Lu substituting for Hf neighboring Ti substituting for Hf in monoclinic HfO2 (in its lowest form at each charge) was studied in hybrid DFT (HSE06) (remark: not checked against measurements), where its relaxation volume in charge state 0 equals 0.0 Å3.
Within DFT (r2SCAN), a Cl interstitial in hexagonal Hf in P63/mmc, hexagonal (most stable site, Cl next to 6 Hf) (remark: rough, from a coarse k-mesh) is found to have a defect relaxation volume of 17.9 Å3.
As substituting for Si neighboring Mg substituting for Si in 4H-SiC (in its lowest form at each charge) was studied in DD-r²SCAN (remark: not checked against measurements), where its trace of the relaxation volume tensor for q = -1, E_F at the VBM equals 9.5 Å3, its charge-state -1 relaxation volume, Fermi level pinned to the conduction band edge equals 9.0 Å3, its change in formation energy per unit tensile biaxial strain in the (001) plane for charge state -1 with the Fermi level at the valence band maximum equals -235 meV/%, its strain derivative of the defect formation energy for uniaxial stress along [100] (tensile strain positive), charge state -1, E_F at the VBM, minimum over defect orientations equals -96 meV/% and its upper limit over orientations of the formation energy vs. tensile strain slope, uniaxial stress along [100], charge -1, Fermi energy at the valence band edge equals -92 meV/%.
Within DFT (r2SCAN), the Au–vacancy pair in body-centered cubic Nb (in the lowest form on its migration path) (remark: the same calculation in PBEsol missed its lab check) is found to have a defect relaxation volume of -9.2 Å3.
Ga substituting for In neighboring an O self-interstitial in bixbyite In2O3 (in its lowest form at each charge) was studied in DD-r²SCAN (remark: not checked against measurements), where its trace of the relaxation volume tensor for q = +2, E_F at the VBM equals 5.9 Å3, its charge-state +2 relaxation volume, Fermi level pinned to the conduction band edge equals 17.3 Å3, its minimum dE_f/dε over defect orientations for biaxial tensile strain in the (001) plane, q = +2, E_F at the VBM equals -142 meV/%, its (dE_f/dε_∥)_max over orientations, (001) biaxial strain, tension positive, q = +2, E_F = E_VBM equals 71 meV/%, its strain derivative of the defect formation energy for uniaxial stress along [110] (tensile strain positive), charge state +2, E_F at the VBM, minimum over defect orientations equals -73 meV/% and its upper limit over orientations of the formation energy vs. tensile strain slope, uniaxial stress along [110], charge +2, Fermi energy at the valence band edge equals 45 meV/%.
Ni on Hf's site in HfSiO4 in I41/amd (in its lowest form at each charge) was studied in DFT (r2SCAN) (remark: not checked against measurements), where its trace of the relaxation volume tensor for q = -1, E_F at the VBM equals -2.5 Å3 and its charge-state -1 relaxation volume, Fermi level pinned to the conduction band edge equals -6.5 Å3.
Within DFT (r2SCAN), a Na interstitial in cubic GaSb (in the lowest form on its migration path) (remark: not checked against measurements) is found to have a trace of the relaxation volume tensor for q = +1, E_F at the VBM of 18.3 Å3 and a charge-state +1 relaxation volume, Fermi level pinned to the conduction band edge of 40.9 Å3.
Within DFT (r2SCAN), La substituting for Zr neighboring Ti substituting for Zr in baddeleyite (ZrO2) (in its lowest form at each charge) (remark: not checked against measurements) is found to have a trace of the relaxation volume tensor for q = -1, E_F at the VBM of 11.6 Å3, a charge-state -1 relaxation volume, Fermi level pinned to the conduction band edge of 11.5 Å3, a change in formation energy per unit tensile biaxial strain in the (001) plane for charge state -1 with the Fermi level at the valence band maximum of -108 meV/% and a dE^f/dε under [100] uniaxial tension, charge state -1, E_F = E_V of -90 meV/%.
Mo on Si's site paired with interstitial Si in MoSi2 in I4/mmm (lowest such form found) was studied in DFT (r2SCAN), where its relaxation volume in a 300-site supercell equals 27.3 Å3.
Within hybrid DFT (HSE06), Al substituting for Sn neighboring Al substituting for Sn in rutile SnO2 (in its lowest form at each charge) (remark: the pair may not be bound; not checked against measurements) is found to have a trace of the relaxation volume tensor for q = -2, E_F at the VBM of -13.9 Å3, a charge-state -2 relaxation volume, Fermi level pinned to the conduction band edge of -31.6 Å3, a change in formation energy per unit tensile biaxial strain in the (001) plane for charge state -2 with the Fermi level at the valence band maximum of 144 meV/% and a dE^f/dε under [100] uniaxial tension, charge state -2, E_F = E_V of 30 meV/%.
Within DFT (r2SCAN), a N interstitial neighboring a lattice vacancy in cubic Cu in Fm-3m, cubic is found to have a relaxation volume in a 216-site supercell of 3.8 Å3, a nearest defect atom–Cu distance of 1.89 Å, a separation between the N defect and the vacancy center of 1.64 Å and a QTAIM charge of the N defect atom of -1.16 e.
Within DFT (r2SCAN), Y substituting for Ge neighboring an O monovacancy in α-quartz GeO2 in P3121, trigonal (in its lowest form at each charge) (remark: not checked against measurements) is found to have a trace of the relaxation volume tensor for q = +1, E_F at the VBM of -3.0 Å3, a charge-state +1 relaxation volume, Fermi level pinned to the conduction band edge of 3.7 Å3, a change in formation energy per unit tensile biaxial strain in the (001) plane for charge state +1 with the Fermi level at the valence band maximum of 22 meV/%, a strain derivative of the defect formation energy for uniaxial stress along [100] (tensile strain positive), charge state +1, E_F at the VBM, minimum over defect orientations of -12 meV/% and an upper limit over orientations of the formation energy vs. tensile strain slope, uniaxial stress along [100], charge +1, Fermi energy at the valence band edge of 26 meV/%.
N on As's site next to a vacancy of Ga in zinc-blende GaAs in F-43m (in its lowest form at each charge) was studied in DFT (r2SCAN) (remark: the spin is unsure), where its trace of the relaxation volume tensor for q = -1, E_F at the VBM equals -31.3 Å3, its charge-state -1 relaxation volume, Fermi level pinned to the conduction band edge equals -49.0 Å3, its change in formation energy per unit tensile biaxial strain in the (001) plane for charge state -1 with the Fermi level at the valence band maximum equals 162 meV/%, its strain derivative of the defect formation energy for uniaxial stress along [110] (tensile strain positive), charge state -1, E_F at the VBM, minimum over defect orientations equals 29 meV/% and its upper limit over orientations of the formation energy vs. tensile strain slope, uniaxial stress along [110], charge -1, Fermi energy at the valence band edge equals 131 meV/%.
A N interstitial neighboring an Al monovacancy in cubic PtAl2 in Fm-3m, cubic was studied in DFT (r2SCAN) (remark: only metastable, as the same atoms are lower as a pair), where its relaxation volume in a 192-site supercell equals 4.8 Å3, its nearest defect atom–Al distance equals 1.88 Å, its separation between the N defect and the vacancy center equals 2.45 Å and its QTAIM charge of the N defect atom equals -2.05 e.
Within hybrid DFT (HSE06), a Ca interstitial in cubic Y2O3 (in the lowest form on its migration path) (remark: not checked against measurements) is found to have a trace of the relaxation volume tensor for q = +2, E_F at the VBM of 10.8 Å3 and a charge-state +2 relaxation volume, Fermi level pinned to the conduction band edge of 20.0 Å3.
Hf on Si's site next to Mg on Si's site in α-quartz SiO2 in P3221 (in its lowest form at each charge) was studied in DFT (r2SCAN) (remark: depends on the cell's size; not checked against measurements), where its trace of the relaxation volume tensor for q = -1, E_F at the VBM equals 27.2 Å3 and its charge-state -1 relaxation volume, Fermi level pinned to the conduction band edge equals 12.3 Å3.